Simulation summary

[DFT-LDA] InGa3P4 (space group R3m), +1.2% uniaxial strain along [1-100]: average volume per atom = 21.1 Å^3/atom
[DFT-LDA] tetragonal PbSn4Te5 (space group I4/mmm, #139): average volume per atom = 31.2 Å^3/atom
[GGA-PBEsol] GeSb2Te4 (space group R-3m), +1% biaxial strain in the (0001) plane (remark: doubtful): density of states within about 0.2 eV of the Fermi energy = 0.353 states/eV per atom
[PET-OMat-S (machine-learned potential)] ZrSnTe4, sheet, +1.6% biaxial strain in its plane: ΔE vs. the undeformed cell = 3.368 meV atom⁻¹, average in-plane stress (tensile positive) = 0.669 N/m
[Stillinger-Weber (force field)] cubic ordered Cd0.75Hg0.25Te (space group P-43m, #215), at 2 GPa: average volume per atom = 32.5 Å^3/atom
[DFT-LDA] Ge2MnS4, sheet: highest spin magnetic moment among all atomic sites = 2.409 μB
[Tersoff (force field)] Ge2Si5 (space group Cm), at 3 GPa: average volume per atom = 20.1 Å^3/atom
[PBE+D3(BJ)] NbSe2Br2 (space group C2/m) (remark: without LO-TO splitting): top zone-centre optical mode = 337 cm-1
[GGA-PBEsol] trigonal InAl2As3 (space group P3m1, #156): G_H = 34.34 GPa, Hill-averaged Young's modulus = 87.79 GPa, C11 = 118.1 GPa, C12 = 42.89 GPa, C13 = 35.97 GPa
[GGA-PBEsol] orthorhombic Sc2AlN3 (space group Immm, #71): frequency of the lowest Γ-point optical mode (negative values denote imaginary frequencies) = 125.1 cm-1
[MACE-MPA-0 (machine-learned potential)] rhombohedral BiRuO3 (space group R3c, #161) (remark: without LO-TO splitting): top zone-centre optical mode = 466 cm-1
[LDA+U] tetragonal Sr2MnFeO6 (space group P4/mmm, #123): total magnetic moment per atom = 0.72 μ_B/atom